Computed values

Q: What does PBEsol give for CaHN (I4mm)?
A: The highest zone-center phonon frequency of the computed cell is 3299 cm⁻¹.

Task: estimate the SevenNet-l3i5 (machine-learned potential) result for In3GaSb2 (No. 164).
Answer: highest zone-center phonon frequency of the computed cell 94.64 cm⁻¹ and formation energy referenced to the P63/mmc phases of In2Sb and Ga2Sb 5.179 meV atom⁻¹

Task: estimate the HSE06 result for CsLiSnBr2Cl4 (No. 5).
Answer: highest zone-center phonon frequency of the computed cell 307.2 cm⁻¹ and formation energy referenced to the P312 phases of CsLiSnCl6 and CsLiSnBr6 -0.954 meV atom⁻¹

Q: What does PET-MAD-S 1.6 (machine-learned potential) give for Rb2N2F (No. 12)?
A: The highest zone-center phonon frequency of the computed cell is 1944 cm⁻¹.

Q: What does MACE-MPA-0 (machine-learned potential) give for Co3Ir (No. 187)?
A: The highest zone-center phonon frequency of the computed cell is 241.0 cm⁻¹.

Task: estimate the r²SCAN+D3(BJ) result for AgGaP2Se4S2 (No. 5).
Answer: highest zone-center phonon frequency of the computed cell 537.9 cm⁻¹ and formation energy referenced to the C2 phases of AgGaP2S6 and AgGaP2Se6 2.704 meV atom⁻¹

Task: estimate the HSE06 result for PbSn2ZnSeS3 (No. 8).
Answer: highest zone-center phonon frequency of the computed cell 312.5 cm⁻¹ and formation energy referenced to the Cm phases of PbSn2ZnS4 and PbSn2ZnSe4 0.150 meV atom⁻¹

Task: estimate the r²SCAN result for RbLi2InBr5Cl (No. 1).
Answer: highest zone-center phonon frequency of the computed cell 281.9 cm⁻¹ and formation energy referenced to the R-3 phases of RbLi2InCl6 and RbLi2InBr6 0.880 meV atom⁻¹

Q: What does HSE06 give for Cs2K2ZnBiP (No. 160)?
A: The highest zone-center phonon frequency of the computed cell is 382.2 cm⁻¹ and the formation energy referenced to the R-3m phases of Cs2K2ZnP2 and Cs2K2ZnBi2 is 11.82 meV atom⁻¹.

Q: What does r²SCAN give for CsK2Au3Br6 (No. 12)?
A: The highest zone-center phonon frequency of the computed cell is 246.4 cm⁻¹ and the formation energy referenced to the R-3m phases of KAuBr2 and CsAuBr2 is 1.950 meV atom⁻¹.

Task: estimate the PBEsol result for MgBe3H4F4 (No. 5).
Answer: highest zone-center phonon frequency of the computed cell 2044 cm⁻¹

Q: What does HSE06 give for Sr4SeS3 (No. 65)?
A: The highest zone-center phonon frequency of the computed cell is 236.5 cm⁻¹.